rhombohedral ZnHfO3 (R3c, no. 161) by SevenNet-l3i5 (machine-learned potential) → lowest zone-centre optic mode frequency (negative when imaginary) 44.31 cm⁻¹
tetragonal tungsten disulfide (P42/mnm, no. 136) by PET-OMAD-S (machine-learned potential) → lowest zone-centre optic mode frequency (negative when imaginary) 46.68 cm⁻¹
rhombohedral Zn3Al2O6 (R3m, no. 160) by SevenNet-l3i5 (machine-learned potential) → lowest zone-centre optic mode frequency (negative when imaginary) 61.83 cm⁻¹
hexagonal ZrNbN2 (P-6m2, no. 187), +1% biaxial strain parallel to (0001), zero out-of-plane strain by GGA-PBEsol → lowest zone-centre optic mode frequency (negative when imaginary) 155.7 cm⁻¹
trigonal Hf3Ru3BiAs2 (P3, no. 143) by MACE-MPA-0 (machine-learned potential) → lowest zone-centre optic mode frequency (negative when imaginary) 38.72 cm⁻¹
rhombohedral VNbCB (R3m, no. 160) by GGA-PBE → lowest zone-centre optic mode frequency (negative when imaginary) 199.5 cm⁻¹
CuAu-ordered GaAs0.5Sb0.5 (P-4m2, no. 115), (001)-plane biaxial strain: +2.4% by r2SCAN meta-GGA → lowest zone-centre optic mode frequency (negative when imaginary) 69.07 cm⁻¹
tetragonal IrCuAl4 (I422, no. 97) by GGA-PBE → lowest zone-centre optic mode frequency (negative when imaginary) 125.2 cm⁻¹
trigonal ZnAl2SnO6 (P-3m1, no. 164), (0001)-plane biaxial strain: -1% by PBE+D3(BJ) → lowest zone-centre optic mode frequency (negative when imaginary) 46.21 cm⁻¹
hcp Au (P63/mmc), -0.8% biaxial strain in the (11-20) plane by PBE+D3 → lowest zone-centre optic mode frequency (negative when imaginary) 30.64 cm⁻¹
trigonal ordered In0.5Al0.5Sb (P3m1, no. 156) by PET-MAD-S 1.6 (machine-learned potential) → lowest zone-centre optic mode frequency (negative when imaginary) 40.87 cm⁻¹
orthorhombic W2MoO9 (Cmmm, no. 65) by GGA-PBE → lowest zone-centre optic mode frequency (negative when imaginary) -386.0 cm⁻¹
orthorhombic PdPt2Ni9 (Cmmm, no. 65) by PET-OMat-S (machine-learned potential) → lowest zone-centre optic mode frequency (negative when imaginary) 80.64 cm⁻¹
TaWCN (R3m) by SevenNet-0 (machine-learned potential) → lowest zone-centre optic mode frequency (negative when imaginary) 78.09 cm⁻¹
hexagonal-diamond Ge (P63/mmc) by GGA-PBE → lowest zone-centre optic mode frequency (negative when imaginary) 50.27 cm⁻¹
B2 cobalt aluminide (Pm-3m, no. 221), [111] axis strained uniaxially by -1% by GGA-PBE → lowest zone-centre optic mode frequency (negative when imaginary) 325.4 cm⁻¹